formula; symmetry; functional; remark; result; experiment
cubic IrGa2; No. 225; PET-MAD-S 1.6 (machine-learned potential); -; energy of formation -0.4 eV/atom; -
cubic Pb2FeNbO6; No. 225; r²SCAN; not the ground state; largest spin moment on one atom 4.137 μB; PbFe0.5Nb0.5O3 (alloy, rhombohedral perovskite, R3): ordered moment 0.8 μB (polycrystal, for Fe, 77 K, neutron diffraction)